Calculated properties

Calculations on the point defect V_{Zn}[0] in PtCu6Zn (No. 123) (cell size N_atoms = 32) with DFT-LDA yield an electronic density of states near the Fermi level (within about 0.4 eV) of 0.299 states/eV per atom. Calculations on Ti5Si3 (No. 193) with SOGGA11 yield an electronic density of states near the Fermi level (within about 0.4 eV) of 0.812 states/eV per atom. Calculations on ScHfPd6 (No. 194) with HSE06 hybrid DFT yield an electronic density of states near the Fermi level (within about 0.4 eV) of 0.221 states/eV per atom. Calculations on the point defect V_{Ta}[0] in Ti2TaB6 (No. 162) (cell size N_atoms = 54) with rMS-RPBEl yield an electronic density of states near the Fermi level (within about 0.4 eV) of 0.166 states/eV per atom.